compound & symmetry & case & functional & valence band maximum below the vacuum level [eV] \\
\hline
(11$\bar{2}$0) K$_6$AsBi surface & No. 187 & film thickness 14.9 Å & WC & 1.88 \\
ScBiSe3 & P21/m & (010) surface, 5.9 Å film & r²SCAN & 5.13 \\
(100) Tl$_3$SeF surface & No. 11 & film thickness 15.2 Å & HSE06 & 3.98 \\
rubidium titanium selenide RbTiSe$_2$ & No. 15 & (001) slab, film thickness 8.3 Å & HSE06 & 4.92 \\